Simulation summary

crystal & space group & system & method & z_max − z_min of the non-H nuclei in the slab [Å] & shortest distance between non-H atoms [Å] \\
\hline
Si3GeSn2 & Imm2 & (100) surface, 6.1 Å film, hydrogen-capped & r2SCAN & 4.304 & 2.345 \\